Simulation summary

| Formula | Case | Theory | Remark | Result |
|---|---|---|---|---|
| gaseous MnCl(CO)4 | name: tetracarbonylchloromanganese | ωB97M-V//ωB97X-D3(BJ) | not checked against measurements | vertical electron affinity 1.78 eV; adiabatic electron affinity 2.09 eV; anion vertical detachment energy 2.42 eV |
| gaseous WO2I | name: iododioxotungsten | CCSD(T)//ωB97X-D3(BJ) | not checked against measurements; probably a little low, as the bonds to iodine come out too short | vertical electron affinity 2.36 eV; anion vertical detachment energy 2.63 eV |